Computed values

crystal; symmetry; method; DOS at EF [per eV per atom]
Sc₄Ru₃Rh; I4/mmm, No. 139; r2SCAN; 0.54
CaPd₄As₂; P4₂/mnm, No. 136; r2SCAN; 0.47
Ho₃Ni₆Si₂; Im3̄m, No. 229; r2SCAN; 0.25
Sr₈NiRh₂; P1̄, No. 2; r2SCAN; 0.58
La₃Ge; Pnma, No. 62; r2SCAN; 0.58
NbV₂Ir; Ama2, No. 40; r2SCAN; 0.52
V₆Ga₂Al; P1̄, No. 2; r2SCAN; 0.75
V₁₀Mn; C2/m, No. 12; r2SCAN; 1.27
La₃Ni₇Au₂; R3̄m, No. 166; r2SCAN; 0.59
Zr₃NbSb; C2/m, No. 12; r2SCAN; 0.97
CrTi₄Te₈; C2/m, No. 12; r²SCAN+rVV10; 0.45
MnRhAs2; P-3m1; r2SCAN; 0.34